First-principles data

compound	space group	system	theory	remark	result
hafnium zirconium oxide (HfZrO4)	Pc	Ga_Hf–V_O complex, polar orthorhombic phase, Hf and Zr in alternate (001) planes, charge -2, spin 1/2, on the O site with 2 Hf and 1 Zr at a mean 2.11 Å, about C1 symmetry, nucleus: Zr with 7 O at 2.04 to 2.25 Å, 3.52 Å from the atom with the most spin	DD-PBE0 on HSE06 geometries	not checked against measurements	quadrupole coupling eQVzz/h of ⁹¹Zr -19.5 MHz
m-O2Zr	-	Pb_Zr, charge +1, spin 1/2, about C1 symmetry, nucleus: Zr with 7 O at 2.08 to 2.23 Å, 2.08 Å from the atom with the most spin	HSE06	-	quadrupole coupling eQVzz/h of ⁹¹Zr -34.7 MHz; field-gradient asymmetry η 0.72; net spin on the atom (in its Voronoi cell) -0.020 electrons; net s spin on the atom (in its PAW sphere) -0.003 electrons; net p spin on the atom (in its PAW sphere) -0.001 electrons; net d spin on the atom (in its PAW sphere) -0.015 electrons
α-quartz O2Si	P3221	Zr_Si–Zr_Si complex, charge -1, spin 1/2, about C1 symmetry, nucleus: Zr with 4 O at 1.93 to 1.97 Å, part of the defect, 3.06 Å from the atom with the most spin	DD-PBE0 on HSE06 geometries	not checked against measurements; a lower, rearranged state exists	quadrupole coupling eQVzz/h of ⁹¹Zr 38.5 MHz
cubic O3Y2	Ia-3	Zr_Y–Zr_Y complex, charge -1, spin 1/2, on the Y site with 6 O at a mean 2.28 Å and the Y site with 6 O at a mean 2.28 Å, about C1 symmetry, nucleus: Zr with 6 O at 2.10 to 2.81 Å, part of the defect, 3.49 Å from the atom with the most spin	HSE06	not checked against measurements	quadrupole coupling eQVzz/h of ⁹¹Zr -55.8 MHz; field-gradient asymmetry η 0.29
ZrSiO4	I41/amd	vacancy of O next to a vacancy of Si, charge -1, spin 1/2, about C1 symmetry, nucleus: Zr with 8 O at 2.00 to 2.40 Å, 2.15 Å from the atom with the most spin	PBEsol on HSE06 geometries	this charge is never the stable one	quadrupole coupling eQVzz/h of ⁹¹Zr 13.3 MHz; net spin on the atom (in its Voronoi cell) -0.007 electrons
bixbyite In2O3	-	Zr_In–V_In complex, charge -1, spin 1/2, on the In site with 6 O at a mean 2.18 Å and the In site with 6 O at a mean 2.19 Å, about C1 symmetry, nucleus: Zr with 6 O at 1.97 to 2.26 Å, part of the defect, 5.37 Å from the atom with the most spin	HSE06	this charge is never the stable one; the sign means little, as η is near 1	quadrupole coupling eQVzz/h of ⁹¹Zr 37.5 MHz; field-gradient asymmetry η 0.98
hafnium oxide (HfO2)	Pca21	N_O–Zr_Hf complex, charge 0, spin 1/2, on the O site with 3 Hf at a mean 2.10 Å, about C1 symmetry, nucleus: Zr with 6 O at 2.04 to 2.24 Å and 1 N at 2.19 Å, part of the defect, 2.19 Å from the atom with the most spin	HSE06	the electron may be partly the host's own; the sign means little, as η is near 1	quadrupole coupling eQVzz/h of ⁹¹Zr -28.5 MHz; field-gradient asymmetry η 0.99
wurtzite AlN	P63mc	B on Al's site next to Zr on Al's site, charge 0, spin 1/2, about C1 symmetry, nucleus: Zr with 5 N at 2.08 to 2.77 Å, part of the defect and with the most spin	HSE06	not checked against measurements	quadrupole coupling eQVzz/h of ⁹¹Zr -24.1 MHz; field-gradient asymmetry η 0.69
alpha-Al2O3	R-3c	Zn_Al–Zr_Al complex, charge +1, spin 1/2, about C1 symmetry, nucleus: Zr with 6 O at 1.96 to 2.19 Å, part of the defect, 4.28 Å from the atom with the most spin	HSE06	-	quadrupole coupling eQVzz/h of ⁹¹Zr -32.8 MHz; field-gradient asymmetry η 0.36; net spin on the atom (in its Voronoi cell) -0.001 electrons; net d spin on the atom (in its PAW sphere) -0.001 electrons